Calculated properties

SevenNet-0 (machine-learned potential) run on InAl4NAs4 (Imm2, #44) finished: lowest Γ-point phonon frequency excluding acoustic modes (imaginary reported as negative) = 61.01 cm⁻¹
PET-MAD-S 1.6 (machine-learned potential) run on Pb2Zn3S4Se (R3m, #160) finished: lowest Γ-point phonon frequency excluding acoustic modes (imaginary reported as negative) = -31.53 cm⁻¹